First-principles data

Q: What does PET-MAD-S 1.6 (machine-learned potential) give for RbLiTiF6 [P312]?
A: The lowest ω_opt(Γ) (< 0 if imaginary) is 64.73 cm-1.

Task: estimate the MACE-MPA-0 (machine-learned potential) result for monoclinic Mo2Nb2Ti3 [C2/m, #12].
Answer: lowest ω_opt(Γ) (< 0 if imaginary) 108.4 cm-1

Task: estimate the rVV10 result for monoclinic Ti2TaS2Se4 [Cm, #8].
Answer: lowest ω_opt(Γ) (< 0 if imaginary) 75.43 cm-1

Q: What does vdW-DF give for trigonal RhTeBr [P3m1, #156]?
A: The lowest ω_opt(Γ) (< 0 if imaginary) is 98.60 cm-1.

Q: What does DFT-PBEsol give for tetragonal Na2MgSiSe4 [I-42m, #121]?
A: The lowest ω_opt(Γ) (< 0 if imaginary) is 50.16 cm-1.

Q: What does SevenNet-l3i5 (machine-learned potential) give for tetragonal Al3NiRhPt [P4mm, #99]?
A: The lowest ω_opt(Γ) (< 0 if imaginary) is 55.71 cm-1.

Task: estimate the DFT-r2SCAN result for cubic AgTi3 [Pm-3m, #221].
Answer: lowest ω_opt(Γ) (< 0 if imaginary) 157.7 cm-1

Q: What does DFT-PBEsol give for tetragonal Al4Co3Ag [P4/mmm, #123]?
A: The lowest ω_opt(Γ) (< 0 if imaginary) is 70.70 cm-1.